LAK on r²SCAN geometries run on amorphous multicomponent oxide with In, Ga and Zn cations in a mole ratio of 3:1:2, Zn atom (bonded to 4 O; 3.71 Å from the defect) at an O vacancy holding one H (charge +1; as H on metal; the missing O was bonded to 1 In, 1 Ga and 2 Zn; nearest metals Ga at 1.7 Å, In at 2.2 Å, Zn at 2.9 Å, Zn at 3.0 Å and Zn at 3.0 Å) (remark: such values missed their lab check; a learned potential made the glass; includes a lasting rearrangement of the glass) finished: electric quadrupole interaction constant C_Q(⁶⁷Zn) = -23.4 MHz
transition-state theory on optB88-vdW//r²SCAN+rVV10 run on amorphous HfO₂ film surface with an areal OH density of 6.7/nm², tetrakis(ethylmethylamido)hafnium adsorbed on a full inhibitor layer of bis(dimethylamino)dimethylsilane (bound by SiMe2(NMe2)2 + H* → SiC4H12N* + C2H7N; 1.7 per nm²), 1.19 nm² cell, gas at 10 Pa (remark: not checked against measurements; one patch of a glass that a learned potential made; with estimated vibrations) finished: log10 of the equilibrium fractional coverage by the intact molecule at 250 °C, ignoring reactions = -4.7
PBE0-D3(BJ)//ωB97X-D3(BJ) run on entrance-channel complex of the gas-phase CuCl + Si₂H₆ → CuH + SiH₃SiH₂Cl exchange reaction, singlet (remark: not checked against measurements) finished: ΔH(298 K) relative to separated reactants = -112.9 kJ mol⁻¹
DD-PBE0 on HSE06 geometries run on zinc-blende GaP (#216), P monovacancy, charge -2, spin 1/2, about C2 symmetry, nucleus: P with 4 Ga at 2.34 to 2.39 Å, 4.49 Å from the atom with the most spin, mean of 2 alike (remark: this charge is never the stable one) finished: spin density integrated over the atom's Voronoi cell = 0.026 electrons
PBE0-D3(BJ)/SMD//B3LYP-D4 run on F⁻-assisted hydrolysis of the Si–Si bond in the silicon cluster model Si(SiH₃)F₂-SiH₃ in aqueous solution, 3 further explicit waters, etchant at 1 mol/L, associative path (remark: this method missed its lab check; in ωB97M-V/SMD it lies below a neighboring minimum, so is no barrier from that side) finished: ΔG(TS3, H transfer) vs. separated reactants at 25 °C = 38.0 kJ mol⁻¹
r²SCAN-D4//PBE0-D3(BJ) run on the gas-phase reaction AsH2(NHtBu) → AsH + tBuNH2 (remark: not checked against measurements; the products need a change of spin) finished: single-step barrier height in enthalpy at 298 K = 169.5 kJ mol⁻¹
DFT (r2SCAN) run on beta-Si3N4 (P63/m), interstitial C, charge +2, Cs symmetry, local vibrational mode: the highest of 2, an asymmetric N-C-N stretch (remark: the structure may be metastable in r2SCAN) finished: harmonic isotope shift ν(¹³C) − ν(¹²C) for substitution of the defect C atom = -27.0 cm^-1
optB86b-vdW run on antiparallel bilayer of BN midway between Ab Ba and Ab Cb stacking, sites lettered from the bottom, anions in capitals (remark: not checked against measurements; sensitive to the choice of valence shells) finished: energy relative to Ab Ba stacking = 5.33 meV per unit cell, vertical distance between the nearest atomic planes of adjacent layers = 3.323 Å